Calculations on an Y atom dissolved interstitially in amorphous Zr2Al2O7 (E_F − E_VBM = E_g/2) with HSE06 on r²SCAN geometries (remark: not checked against measurements; a learned potential made the glass) yield a most stable charge state of 3 e.

Calculations on a Cl atom (in Cl2HSi; bonded to Si) of reacted SiHCl3 (split into Cl2HSi (on N and Si) and Cl (on Si)) on beta-Si3N4 (0001) (clean surface) (areal coverage of 0.67 per square nanometer) with HSE06 ΔSCF on r²SCAN+rVV10 geometries (remark: its lab check passed, but had no case like this; the surface is metastable, as it has a lower form; other products may be lower) yield a Cl 2p3/2 binding energy (referenced to the vacuum level of the adsorbate-free surface, calibrated to one measured line) of 206.04 eV.

Calculations on Ga on Mg's site next to a vacancy of O in MgO (space group Fm-3m) (charge +1) with r2SCAN meta-GGA yield a mean Bader charge on 4 Mg atoms at 2.4 Å from the defect centre of 1.66 e, a mean Bader charge on 4 O atoms at 2.4 Å from the defect centre of -1.60 e, an O QTAIM charge (single atom, 3.1 Å from the defect centre, lower-valued of 2 site types there) of -1.68 e, a net Bader charge of one oxygen atom located 3.1 Å from the center of the defect, for the higher-valued of 2 kinds of site there of -1.61 e, a Mg Bader charge (one atom, 3.1 Å from the defect center) of 1.66 e and a mean Bader charge on 4 O atoms at 3.7 Å from the defect centre of -1.68 e.

With DLPNO-CCSD(T)/CBS//B3LYP-D4 plus ωB97M-V/SMD solvation, we obtain for the solution-phase reaction H3PO4 + AlCl2(AsH2)(H2O) → P(O)(OH)2(OAlCl2(H2O)) + AsH3 (solvent: water) (un-ionized molecules at 1 M in pure water, without explicit solvation) (remark: checked against only a few measurements) a ΔG_rxn at 25 °C of -111.4 kJ/mol.

With PW6B95-D3(BJ)//ωB97X-D3(BJ), we obtain for the post-reaction complex for the gas-phase ligand metathesis InF3 + BBr3 → InBrF2 + BBr2F (2S+1 = 1) (remark: not checked against measurements) a ΔH_298 with respect to the isolated reactants of -225.4 kJ/mol.

Calculations on a bilayer of GaSe-type GaInS2 (S-In-Ga-S from the bottom) on GaSe sliding from AbbA BccB to AbbA CaaC stacking (stacking notation starts at the bottom, capitals mark anions, common in-plane lattice imposed on the layers) with optB86b-vdW (remark: not checked against measurements) yield a lattice const. of 3.749 angstrom, a change in the electrostatic potential jump, upper minus lower vacuum of 22.3 mV and a switchable 2D polarization (half the absolute change in out-of-plane dipole moment per unit area) of 0.099 pC/m.

With ωB97M-V/SMD//B3LYP-D4, we obtain for the SiH2F-SiH3 + ClO⁻ reaction in water (Si–Si bond oxidation, silicon cluster model) (3 extra explicit H2O, [etchant] = 1 M, multistep oxidation pathway) (remark: this method missed its lab check; no saddle was found, so a constrained structure stands in for it) a ΔE_elec of TS1 (Si-O formation) vs. separated reactants of -21.2 kJ/mol.

With r2SCAN meta-GGA, we obtain for a Ga atom (bonded to 5 O; 3.83 Å from the defect) at an O vacancy holding one H (charge -1; as H on metal; the missing O was bonded to 2 In and 2 Zn; nearest metals In at 2.0 Å, Zn at 2.0 Å, In at 2.1 Å, Zn at 2.3 Å and Ga at 3.4 Å) in amorphous oxide with a metal composition of In:Ga:Zn = 2:1:2 (remark: not checked against measurements; a learned potential made the glass; it may ionize in a larger cell; metals trap two of the electrons, and in HSE06 such forms are almost never as stable as charge +1; without the cell's charged background, about 0.2 eV higher per unit of positive charge; with the core hole its sign may differ) a Ga 1s BE shift (initial state only) vs. mean Ga BE of the defect-free film of -0.02 eV and an initial-state chemical shift of the Ga 1s XPS binding energy from the same atom's defect-free value of -0.01 eV.

Calculations on vanadium on the titanium site in anatase (TiO2) (N↑ − N↓ equivalent to 1 μB at q = 0 and 2 μB at q = -1) with HSE06 hybrid DFT (remark: such values missed their lab check) yield a reorganisation energy λ for q = 0, starting at the q = -1 equilibrium geometry of 0.96 eV, a mean number of phonons emitted (Huang–Rhys factor) on relaxing in charge state 0 from the charge -1 geometry of 16, an effective mode energy in charge state 0, one-dimensional 0/-1 configuration coordinate of 52 meV, a reorganisation energy λ for q = -1, starting at the q = 0 equilibrium geometry of 0.99 eV, a mean number of phonons emitted (Huang–Rhys factor) on relaxing in charge state -1 from the charge 0 geometry of 17 and an effective mode energy in charge state -1, one-dimensional 0/-1 configuration coordinate of 52 meV.

Calculations on a C atom (in C8H12Pt; bonded to H and 2 C, and to Ru of the surface; C-C 1.46 to 1.47 Å, C-surface Ru 2.16 Å) of reacted Pt(MeCp)Me3 (split into C8H12Pt (on Al and Ru), CH3 (on Al and Ru) and H (on Ru)) on clean (110) surface of RuAl (areal coverage of 1.00 per square nanometer) with PBEsol ΔSCF on r²SCAN+rVV10 geometries (remark: not checked against measurements; other products may be lower) yield a core-level C 1s binding-energy shift (relative to C bonded to H, 2 C and Pt in gaseous Pt(MeCp)Me3, C-C 1.43 Å, C-Pt 2.33 Å, after adding the adsorbate-free surface's work function) of -0.77 eV.

Calculations on the copper interstitial paired with sulfur on the oxygen site in α-quartz SiO2 (space group P3221, no. 154) (charge 0, spin 1/2, about C1 symmetry, nucleus: O with 2 Si at 1.61 to 1.63 Å, 3.4 Å from the atom with the most spin) with r²SCAN on HSE06 geometries (remark: this charge is never the stable one; in a test radical the isotropic part was over 25% off the all-electron value) yield an isotropic hyperfine interaction with the oxygen-17 nucleus of -10.3 MHz and an A_dip(¹⁷O) (A∥ = A_iso + 2A_dip) of -2.64 MHz.

Calculations on the 108 O atoms in amorphous ternary oxide containing indium and gallium in a mole ratio of 1 to 5 (non-defective cell, melt-quench realization 7) with r²SCAN with semicore states (remark: such values missed their lab check; a learned potential made the glass) yield a mean absolute ¹⁷O NQCC (C_Q) over all O nuclei of 4.79 MHz, a mean absolute value of C_Q (e²qQ/h) for ¹⁷O at the 89 sites bound to 3 metal centres of 5.19 MHz and a mean absolute value of C_Q (e²qQ/h) for ¹⁷O at the 19 sites bound to 4 metal centres of 2.91 MHz.